DFT results

Li2Sr3Nb4O13 (I4/mmm, tetragonal) was studied in r²SCAN, where its volume equals 12 Å³ per atom.